DFT results

Q: What does OFR2 give for neutral Mg on the In site in InMg3 in P63/mmc, no. 194 (24-atom cell, In-rich) (remark: doubtful: it includes the strain energy of another functional's geometry)?
A: The formation enthalpy is 0.6 eV.